DFT results

Compound  Case  Theory  Remark  IR band intensity per simulation cell (electric field along the surface normal) [km/mol]
(101)-oriented alpha-cristobalite SiO2 with 4.9 Q3 Si-OH surface sites per nm²  band of the O-H stretch of hydrogen-bonded OH bonded to Hf and Si (one mode per cell) at the reacting site before the step O-HfI3* + H2S → O-HfI2(SH)* + HI (earlier: HfI4 binds at O-H and loses I as HI), cell area 1.6 nm²  GGA-PBEsol  not checked against measurements  8.8